{"formula": "Ga3As2Sb", "sg": "I-4m2", "xc": "AM05", "remark": "doubtful: the gap is so narrow that the bands may be crossed or inverted", "theoretical band gap [eV]": 0.03}
{"formula": "MgHgS2", "sg": "R3m", "case": "(0001) in-plane biaxial strain of -3.6%", "xc": "DFT (PBEsol)", "theoretical band gap [eV]": 0.68}
{"formula": "IrCu5", "sg": "R-3m", "case": "at p = 6 GPa", "xc": "DFT (PBE)", "theoretical band gap [eV]": 0.00}
{"formula": "orthorhombic perovskite KNbO3", "case": "Pm before optimization", "xc": "HSE06@PBE", "theoretical band gap [eV]": 3.83}
{"formula": "Pb2Si3C5", "sg": "P3m1", "case": "on the lattice of Sn2Si3C5", "xc": "DFT (PBE)", "theoretical band gap [eV]": 0.49}
{"formula": "Li3PS4", "sg": "I-42m", "xc": "r2SCAN meta-GGA", "theoretical band gap [eV]": 3.31}
{"formula": "Cd2Zn2Se3Te", "sg": "Cm", "case": "(001) in-plane biaxial strain of -4.5%", "xc": "HSE06@PBE", "theoretical band gap [eV]": 0.88}
{"formula": "Mo3ReS8", "sg": "Pm", "case": "(001) in-plane biaxial strain of +0.8%", "xc": "PBE+D3(BJ)", "theoretical band gap [eV]": 0.00}
{"formula": "YAu", "sg": "Pm-3m", "case": "at the lattice parameters of YCu", "xc": "BLYP", "theoretical band gap [eV]": 0.00}
{"formula": "InScAl2N4", "sg": "P3m1", "xc": "r2SCAN meta-GGA", "theoretical band gap [eV]": 2.02}
{"formula": "SmRuSi", "sg": "P4/nmm", "case": "+2.4% biaxial (001) strain at constant perpendicular cell length", "xc": "DFT (PBEsol)", "theoretical band gap [eV]": 0.00}
{"formula": "WVSe2Te2", "case": "sheet, on the lattice of WMoSe2Te2", "xc": "DFT (PBE)", "theoretical band gap [eV]": 0.00}